First-principles data

rhombohedral C1 F1 Pa2 in No. 166 by r²SCAN+rVV10 → ΔH_f -1.44 eV/atom
BaZnAl4Si2 in R-3m by DFT (r2SCAN) → ΔH_f -0.20 eV/atom
V2W4O17 in C2/m by DFT (r2SCAN) → ΔH_f -2.33 eV/atom
CsRb4Tl3Sn8O12 in R3 by DFT (r2SCAN) → ΔH_f -1.38 eV/atom